Simulation summary

Crystal  Case  Functional  Remark  Result
O vacancy with added S near the amorphous SiO2/amorphous InGaZnO4 interface  z = 0.8 Å into amorphous InGaZnO4, with z = 0 at interface 1  HISS  one site in one model; includes a wider rearrangement of the stack; an unsure charge correction; the same calculation in HSE06 missed its lab check  thermodynamic charge-state transition energy (+4/+2) measured from the valence band top of amorphous InGaZnO4 2.19 eV
O vacancy with added Cl near the amorphous Al2O3/amorphous InGaZnO4 interface  z = 6.4 Å into amorphous InGaZnO4, with z = 0 at interface 1  r2SCAN meta-GGA  one site in one model; a metastable level in HSE06; the glass itself may hold the carrier; includes a wider rearrangement of the stack; the same calculation in HSE06 missed its lab check  thermodynamic charge-state transition energy (+2/+1) measured from the valence band top of amorphous InGaZnO4 0.20 eV